At the PBE0-D3(BJ)/SMD//B3LYP-D4 level, the aqueous cleavage of the Si-As bond of Si(OH)3-AsH2 (a cluster model of arsenic-doped silicon) by HF (3 further explicit waters, etchant at 1 mol/L, associative path) (remark: this method missed its lab check; the change with temperature is unreliable) shows a log10 k (Eyring, per bond, k in s⁻¹, 80 °C, 1 M etchant) of 2.6.
According to ωB97M-V with measured sublimation enthalpies and rev-vdW-DF2's formation energy of the solid, the overall reaction MoCl4(g) + 4 SiH3Cl(g) = MoSi2(s) + 2 SiCl4(g) + 6 H2(g) (remark: this method missed its lab check) has a ΔH(298 K) of reaction of -5.67 eV.
According to RPBE//r2SCAN+rVV10, the reaction In* + 3 F* + HCl(g) → In vacancy + InF2Cl(g) + HF(g) at a top In atom (originally bonded to 6 F) on InF3(01-12) (1.17 nm² cell) (remark: r2SCAN+rVV10 missed its lab check on which materials etch) has an overall energy of reaction per atom etched of 2.74 eV.
According to DFT-r2SCAN, an O atom (bonded to 2 In and 1 Zn; to 3 In and 1 Zn without the defect; 2.84 Å from the defect) at an O vacancy holding one H (charge +1; as H on metal; the missing O was bonded to 1 In, 1 Ga and 1 Zn; nearest metals Zn at 1.8 Å, Ga at 2.0 Å, In at 2.7 Å, Zn at 3.3 Å and Zn at 3.4 Å) in amorphous phase of In-Ga-Zn-O with 5:1:6 cation stoichiometry (remark: such values missed their lab check; a learned potential made the glass) has a ¹⁷O QCC (C_Q) of 3.17 MHz and a quadrupole asymmetry parameter η of 0.45.
At the DFT-r2SCAN level, Li in solid solution in Mo (Im-3m, #229) (remark: this method missed its lab check on differences between solutes) shows an activation energy for vacancy-mediated diffusion at equilibrium, referenced to the most stable site of 4.42 eV.
According to HSE06 on r2SCAN geometries, a Zn atom (bonded to 4 O; 2.98 Å from the defect) at an O vacancy (charge +2; the missing O was bonded to 2 In and 2 Zn; nearest metals In at 2.4 Å, Zn at 2.5 Å, Zn at 2.5 Å, In at 2.7 Å and Zn at 3.0 Å) in amorphous phase of In-Ga-Zn-O with 5:1:3 cation stoichiometry (remark: such values missed their lab check; a learned potential made the glass) has a zinc-67 quadrupolar coupling C_Q of 15.7 MHz.
At the DD-r2SCAN level, an In-vacancy complex (Va(Si)–In(Si)) in diamond cubic Si (most favourable atomic arrangement for each defect charge) (remark: the spin is unsure) shows a relaxation volume in charge state -1 with the Fermi level at the valence band maximum of -11.5 Å3, a relaxation volume in charge state -1 with the Fermi level at the conduction band minimum of -8.8 Å3, a strain derivative of the defect formation energy, dE_f/dε, for biaxial tension in the (001) plane, q = -1, EF at the VBM of 90 meV/%, a rate of change of the formation energy with uniaxial-stress tensile strain along [110], q = -1, Fermi energy at the valence band edge, lowest value over orientations of -20 meV/% and a formation energy change per unit tensile strain under [110] uniaxial stress, highest value over orientations, q = -1, EF at the valence band maximum of 105 meV/%.
According to DFT-r2SCAN, a Zn atom (bonded to 4 O; 3.84 Å from the defect) at an O vacancy (charge 0; the missing O was bonded to 2 In and 2 Zn; nearest metals Zn at 1.6 Å, In at 2.0 Å, Zn at 2.2 Å, In at 2.6 Å and Zn at 2.7 Å) in amorphous In-Zn oxide (In:Zn = 1:3) (remark: not checked against measurements; a learned potential made the glass; it may ionize in a larger cell; with the core hole its sign may differ) has an initial-state Zn 1s core-level shift (CLS) from the mean Zn binding energy in the defect-free film of -0.01 eV and an initial-state chemical shift of the Zn 1s XPS binding energy from the same atom's defect-free value of -0.04 eV.
At the transition-state theory on r2SCAN+rVV10 level, one Ar atom in amorphous Al3O3N (at one cell's bottleneck, in a ring of 5 Al, 1 N and 4 O atoms, centred 1.76 Å from the nearest atom of the undisturbed glass, closest contact Ar to O 2.42 Å) (remark: not checked against measurements; a learned potential made the glass; bonds of the glass change; uncertain by an order of magnitude or more; a real film may be far more permeable) shows a log10 of that cell's dilute-gas permeability in mol/(m s Pa) at 25 °C of -99.3, a log10 of that cell's dilute-gas permeability in mol/(m s Pa) at 200 °C of -67.9 and a log10 of that cell's dilute-gas permeability in mol/(m s Pa) at 400 °C of -52.1.
At the r2SCAN with semicore states level, an O atom (bonded to 4 In at 2.08 to 2.21 Å) in amorphous In2O3 (defect-free, quenched sample 2) (remark: such values missed their lab check; a learned potential made the glass) shows a ¹⁷O QCC (C_Q) of 2.93 MHz.
According to B2GP-PLYP-D3(BJ)//ωB97X-D3(BJ), gaseous AlI2 (name: aluminium diiodide) (remark: not checked against measurements) has an IP_vert of 7.89 eV, an electron affinity at the fixed neutral geometry of 1.88 eV, an adiabatic electron affinity (AEA) of 2.55 eV and a vertical detachment energy (VDE) of the anion of 2.92 eV.
According to CCSD(T)//ωB97X-D3(BJ), the gas-phase ion-pair formation e⁻ + Ag(CNMe) → Ag⁺ + CNMe⁻ (as loosely held pieces) + e⁻ (CNMe: methyl isocyanide) (remark: not checked against measurements) has a thermodynamic threshold energy at 0 K of 8.01 eV.
At the DFT (LDA) level, polar orthorhombic (Pca21) HfO2 with V on 6.25% of the cation sites and N on 3.12% of the anion sites (stress-free, one quasi-random Hf30V2O62N2 cell, uniform polarization reversal through the tetragonal structure) (remark: not checked against measurements) shows a polarization switching barrier of 77.1 meV per formula unit, a relative energy of the reversed state (initial state = 0, dopants not redistributed) of 10.3 meV per formula unit and a Psp (half the switching charge along c) of 54.8 μC cm⁻².
At the RPBE//r2SCAN+rVV10 level, the etch step *ReF + *F → ReF2(g) (the Re is an adatom, and takes F from the terrace) on Re(0001) with 3.8 F per nm² on its terrace (1.05 nm² cell) (remark: not checked against measurements; the open-shell product is less sure) shows an overall barrier height with desorption, max(Ej − Ei) for state j after state i of 4.52 eV.
According to DD-PBE0, substitutional F at the O site in amorphous Ga2O3 (O site, pre-defect bonds to Ga of 1.83/1.93/1.95 Å, EF = EC, vs. ½F2 and ½O2) (remark: a learned potential made the glass; not checked against measurements; one site in one model) has a formation energy at charge +1 of 0.84 eV and a formation energy at charge -1 of 0.48 eV.
According to r2SCAN + Landauer transport, 3.2 O atoms per nm² between two CsCl-type IrAl(110) crystals (bottom layer named first, in-plane close-packed directions parallel) (remark: this method missed its lab check on sharp joins of pure metals; an idealized interface) has an area-normalized resistance of 4.91 fΩ m², a mean electron reflectivity of 60.2 % and a Landauer G/A of 0.1225 ×10¹⁵ S/m².
At the HSE06 ΔSCF on r2SCAN geometries level, an O atom (of a hydroxyl; neighbours Ga at 1.95 Å (which has 4 O), Zn at 2.19 Å (4 O), In at 2.39 Å (6 O); H at 0.972 Å; 0.97 Å from the defect) at interstitial H (charge -1; as a hydroxyl; nearest metals In at 2.5 Å, Ga at 2.5 Å, Ga at 2.6 Å, Zn at 2.6 Å and In at 3.1 Å) in a-InGaZnO4 at a low density of 5.53 g/cm³ (remark: a learned potential made the glass; metals trap two of the electrons, and in HSE06 such forms are almost never as stable as charge +1; includes a lasting rearrangement of the glass; without the cell's charged background, about 0.2 eV higher per unit of positive charge) shows an O 1s core-level binding energy shift relative to the O average in the defect-free film of 1.83 eV.
According to ωB97M-V/C-PCM//B3LYP-D4, the aqueous cleavage of the Si-C bond of SiF3-CH2SiH3 (a cluster model of SiC or SiCO) by F⁻ (3 further explicit waters, etchant at 1 mol/L, an alternative to the lowest path found, associative path) (remark: this method missed its lab check; rough, as a constrained structure stands in for a saddle) has a Δ‡G at 25 °C (greatest increase from the reactants or any preceding local minimum) of 126.9 kJ mol⁻¹.
According to LAK + Landauer transport, the O-doped asymmetric (10 -6 -4 1)/(8 -6 -2 -9) grain boundary (70°) in hcp Ru (lowest arrangement found, 7.94 solute atoms per nm²) (remark: the same calculation in r2SCAN missed its lab check on pure metals' clean boundaries; the solute changed the boundary's structure) has a solute contribution to the specific grain boundary resistance of 0.204 fΩ m², an area-normalized resistance of 0.969 fΩ m², a mean reflection coefficient for electrons arriving from the (10 -6 -4 1) grain of 58.0 %, a mean reflection coefficient for electrons arriving from the (8 -6 -2 -9) grain of 63.0 % and a Landauer G/A of 0.6241 ×10¹⁵ S/m².
At the DFT-r2SCAN level, dissolved Co in MoC (P-6m2) (rich limits set by the pure elements or spontaneous vacancies, ignoring other compounds) (remark: not checked against measurements) shows an activation energy for interstitial diffusion at equilibrium under Mo-rich conditions, referenced to the most stable site of 4.74 eV and an activation energy for interstitial diffusion at equilibrium under C-rich conditions, referenced to the most stable site of 5.16 eV.
According to DFT-PBEsol, ytterbium-doped ZrO2 in the polar Pca2_1 phase, Yb on 12.5% of cation sites with compensating V_O on 3.12% of O sites (fully relaxed, one Zr28Yb4O62 special quasirandom structure (SQS), single-domain, x_1 along the long axis and x_3 along P, with P referenced to fluorite) (remark: not checked against measurements; uncertain, as one strain is very soft) has a piezoelectric charge constant d31 of 3.5 pm/V, a piezoelectric charge constant d32 of -4.4 pm/V, a piezoelectric charge constant d15 of -0.1 pm/V and a piezoelectric charge constant d24 of 22.6 pm/V.
At the scalar-relativistic ωB97M-V level, a single gas-phase pair of neutral Ge and Pd atoms (b = 0 trajectory on the lowest electronic state found, as a function of relative translational energy) (remark: not checked against measurements) shows a distance of closest approach at 1 eV of 1.774 Å, a distance of closest approach at 3 eV of 1.694 Å, a distance of closest approach at 10 eV of 1.541 Å, a distance of closest approach at 30 eV of 1.346 Å, a distance of closest approach at 100 eV of 1.104 Å and a distance of closest approach at 300 eV of 0.869 Å.
According to DFT-HSE06, an O vacancy holding one H (charge 0; as H on metal; the missing O was bonded to 1 Ga and 3 Zn; nearest metals Ga at 1.8 Å, Zn at 2.1 Å, Zn at 2.2 Å, Zn at 3.0 Å and Ga at 3.3 Å) in a-Ga-Zn-O (cation ratio Ga:Zn = 1:2) (remark: not checked against measurements; a learned potential made the glass) has a relative energy referenced to the average of the two adjacent charge states (if positive, not stable at any Fermi level) of 0.81 eV.
According to LC-ωPBE-D3(BJ)/SMD//B3LYP-D4, the aqueous cleavage of the Ge-F bond of [GeF5-F]²⁻ by water (helped by HF) (3 further explicit waters, etchant at 1 mol/L, an alternative to the lowest path found, dissociative path) (remark: this method missed its lab check; continuum solvation is poor at so high a charge) has a Δ‡G at 25 °C (greatest increase from the reactants or any preceding local minimum) of 87.8 kJ mol⁻¹.
According to DFT-r2SCAN, an O atom (bonded to 1 In and 3 Zn; 2.68 Å from the defect) at interstitial H (charge +1; as a hydroxyl; nearest metals Zn at 2.5 Å, Zn at 2.5 Å, In at 2.6 Å, Zn at 2.7 Å and In at 2.7 Å) in amorphous In-Ga-Zn oxide (In:Ga:Zn = 1:1:4) (remark: such values missed their lab check; a learned potential made the glass; includes a lasting rearrangement of the glass) has a ¹⁷O QCC (C_Q) of 2.25 MHz and a quadrupole asymmetry parameter η of 0.18.
According to optB88-vdW//rev-vdW-DF2, the reaction HCl* → Cl* + H* on Si-terminated CoSi2(111) precovered with 5.4 SiCl per nm² (supercell area of 1.12 nm²) (remark: not checked against measurements) has a reaction energy with each species adsorbed separately of -0.54 eV.
At the one-shot HSE06 on r2SCAN+rVV10 orbitals and geometries level, a freestanding (110)-oriented monoclinic ZrO2 (P21/c) thin film with a thickness of 8 cation layers (adsorbate density 1 H2O/39 Å² on each face) (remark: this method missed its lab check; sensitive to the arrangement of H; the k-mesh can miss a band edge) shows a bulk-referenced ionization potential (average of the two surfaces) of 7.61 eV.
According to scalar-relativistic LDA, a single gas-phase pair of neutral Kr and Ag atoms (pair energy minus the sum of the isolated-atom energies, lowest state found) (remark: not checked against measurements) has an interaction energy ΔE_int at 0.7 Å of 830.9 eV, an interaction energy ΔE_int at 0.8 Å of 510.3 eV, an interaction energy ΔE_int at 0.9 Å of 311.5 eV, an interaction energy ΔE_int at 1 Å of 192.0 eV, an interaction energy ΔE_int at 1.1 Å of 120.8 eV and an interaction energy ΔE_int at 1.2 Å of 77.62 eV.
At the r2SCAN+rVV10 level, a polar tetragonal (P4mm) PbTiO3(001) slab between the (001) faces of two short-circuited platinum electrodes (25 cation planes thick, ending in PbO, fcc Pt strained to fit the film, abrupt single-domain model) (remark: this method missed its lab check; includes any change in the interface's bonding) shows a change in electron Schottky barrier height on polarization reversal (P away from minus toward the electrode) of 0.35 eV, a Φn(P away from electrode) − Φn(P toward electrode), scaled to a thick film of 0.36 eV and a screening length λ_eff of 0.017 Å.
According to r2SCAN+rVV10, Ni_3/InP(110) (clean surface) (most stable structure found, including reactions with the surface) (remark: this method missed its lab check; an atom lies within the surface; it reacts with the surface, and a lower structure may well be missing) has a −E_form per atom of the adsorbed cluster, relative to isolated adatoms (positive = stable) of 0.60 eV, an energy per atom relative to the bulk metal of 0.56 eV and a per-atom atomization energy of the supported cluster, to free atoms and the bare surface of 4.29 eV.
According to r2SCAN on HSE06 geometries, Zn incorporated on the Si sublattice in β-N4Si3 (charge -1, spin 1/2, about Cs symmetry, nucleus: N with 3 Si at 1.72 to 1.74 Å, 2.77 Å from the atom with the most spin, mean of 2 alike) has a ¹⁴N NQCC of -2.23 MHz and a spin density integrated over the atom's Voronoi cell of 0.019 electrons.
At the DFT-HSE06 level, Mn incorporated on the Mg sublattice in rocksalt MgO (most favourable atomic arrangement for each defect charge) (remark: the supercell may bias an open shell's anisotropy; not checked against measurements) shows a strain derivative of the defect formation energy, dE_f/dε, for biaxial tension in the (001) plane, q = +2, EF at the VBM of -5 meV/% and a strain coefficient of the formation energy for uniaxial stress along [110], tension positive, charge state q = +2, EF = VBM of -2 meV/%.